formula	case	method	remark	result
gaseous LaI2	name: lanthanum diiodide	G0W0@ωB97X-D3(BJ)//ωB97X-D3(BJ)	not checked against measurements	vertical ionization energy from occupied level 7 (counted from the HOMO, degenerate levels as one) 26.2 eV; vertical ionization energy from occupied level 8 (counted from the HOMO, degenerate levels as one) 26.5 eV
gaseous RuOI	name: iodooxoruthenium	G0W0@ωB97X-D3(BJ)//ωB97X-D3(BJ)	not checked against measurements; a ground state's spin is unsure	vertical ionization energy from occupied level 7 (counted from the HOMO, degenerate levels as one) 10.7 eV; vertical ionization energy from occupied level 8 (counted from the HOMO, degenerate levels as one) 10.9 eV; vertical ionization energy from occupied level 9 (counted from the HOMO, degenerate levels as one) 10.9 eV; vertical ionization energy from occupied level 10 (counted from the HOMO, degenerate levels as one) 11.6 eV; vertical ionization energy from occupied level 11 (counted from the HOMO, degenerate levels as one) 12.3 eV; vertical ionization energy from occupied level 12 (counted from the HOMO, degenerate levels as one) 12.7 eV
gaseous Ge2	name: digermanium	G0W0@ωB97X-D3(BJ)//ωB97X-D3(BJ)	not checked against measurements	vertical ionization energy from occupied level 7 (counted from the HOMO, degenerate levels as one) 17.5 eV
gaseous RhO3	name: rhodium trioxide	G0W0@ωB97X-D3(BJ)//ωB97X-D3(BJ)	not checked against measurements; spin-contaminated	vertical ionization energy from occupied level 7 (counted from the HOMO, degenerate levels as one) 13.7 eV; vertical ionization energy from occupied level 8 (counted from the HOMO, degenerate levels as one) 14.5 eV; vertical ionization energy from occupied level 9 (counted from the HOMO, degenerate levels as one) 15.5 eV; vertical ionization energy from occupied level 10 (counted from the HOMO, degenerate levels as one) 15.9 eV; vertical ionization energy from occupied level 11 (counted from the HOMO, degenerate levels as one) 16.1 eV; vertical ionization energy from occupied level 12 (counted from the HOMO, degenerate levels as one) 16.4 eV
gaseous SiCl2(NiPr2)	name: dichloro(diisopropylamido)silicon	G0W0@ωB97X-D3(BJ)//ωB97X-D3(BJ)	not checked against measurements	vertical ionization energy from occupied level 7 (counted from the HOMO, degenerate levels as one) 12.1 eV; vertical ionization energy from occupied level 8 (counted from the HOMO, degenerate levels as one) 12.4 eV; vertical ionization energy from occupied level 9 (counted from the HOMO, degenerate levels as one) 12.5 eV; vertical ionization energy from occupied level 10 (counted from the HOMO, degenerate levels as one) 12.6 eV; vertical ionization energy from occupied level 11 (counted from the HOMO, degenerate levels as one) 12.7 eV; vertical ionization energy from occupied level 12 (counted from the HOMO, degenerate levels as one) 13.0 eV
gaseous Zr(NEtMe)2	name: bis(ethylmethylamido)zirconium	G0W0@ωB97X-D3(BJ)//ωB97X-D3(BJ)	not checked against measurements; a ground state's spin is unsure; spin-contaminated	vertical ionization energy from occupied level 7 (counted from the HOMO, degenerate levels as one) 12.6 eV; vertical ionization energy from occupied level 8 (counted from the HOMO, degenerate levels as one) 13.2 eV; vertical ionization energy from occupied level 9 (counted from the HOMO, degenerate levels as one) 14.0 eV; vertical ionization energy from occupied level 10 (counted from the HOMO, degenerate levels as one) 14.6 eV; vertical ionization energy from occupied level 11 (counted from the HOMO, degenerate levels as one) 14.7 eV; vertical ionization energy from occupied level 12 (counted from the HOMO, degenerate levels as one) 15.1 eV